| Compound | Symmetry | Case | Method | Remark | Mean outward shift of the defect site's first shell of neighbours [Å] | Largest shift of a host atom [Å] |
|---|---|---|---|---|---|---|
| GaAl6P3As4 | #2 | neutral vacant aluminum site (next to 3 As and 3 P), supercell size: 28 atoms | r2SCAN | - | 0.111 | 0.233 |
| LaYCu2O2Te2 | #99 | neutral vacant lanthanum site, supercell size: 32 atoms | r2SCAN | - | 0.185 | 0.186 |
| CdHgZn2Te4 | #38 | neutral vacant tellurium site (next to 1 Cd, 1 Hg and 2 Zn), supercell size: 32 atoms | r2SCAN | - | -0.181 | 1.840 |
| FeNi2S4 | #141 | neutral iron-on-sulfur antisite, supercell size: 28 atoms | r2SCAN | doubtful | 0.131 | 0.477 |